Computed values

trigonal gallium aluminum phosphide (GaAl2P3) (P3m1, No. 156), using the GaAl2As3 cell parameters | PBEsol | mean NN distance 2.455 Å | average P-site bond length (4 nearest neighbors) 2.457 Å
y-Y2Si2O7, uniaxial [100] strain of +2%, laterally clamped | PBEsol | mean NN distance 1.734 Å | shortest O–neighbor distance in the first coordination shell 1.619 Å | longest O bond length in the first coordination shell 1.694 Å
trigonal titanium sulfide (TiS2) (P-3m1, No. 164), using the SnS2 cell parameters | PBE+D3(BJ) | mean NN distance 2.489 Å | average Ti-site bond length (6 nearest neighbors) 2.489 Å
W3S5Te, 2D form, in-plane strain: +1.5%, biaxial | PBEsol | mean NN distance 2.438 Å | distance between the outermost atomic planes 3.516 Å | shortest W–neighbor distance in the first coordination shell 2.396 Å | longest W bond length in the first coordination shell 2.713 Å
WS2, sheet | PBEsol | mean NN distance 2.400 Å | distance between the outermost atomic planes 3.137 Å | lattice constant a 3.146 Å | average S-site bond length (3 nearest neighbors) 2.400 Å
orthorhombic Fe2OSe (Cmmm, No. 65), (001) biaxial strain, ε∥ = +2%, ε⊥ = 0 | PBEsol | mean NN distance 2.132 Å | shortest Fe–neighbor distance in the first coordination shell 1.959 Å | longest Fe bond length in the first coordination shell 1.959 Å
ilmenite-type ZnSiO3, uniaxial [1-100] strain of +1.5%, laterally clamped | PBE | mean NN distance 1.838 Å | shortest Zn–neighbor distance in the first coordination shell 1.992 Å | longest Zn bond length in the first coordination shell 2.005 Å
hexagonal TiSeTe (P63mc, No. 186), using the MoSeTe cell parameters | PBE+D3(BJ) | mean NN distance 2.593 Å | average Ti-site bond length (6 nearest neighbors) 2.640 Å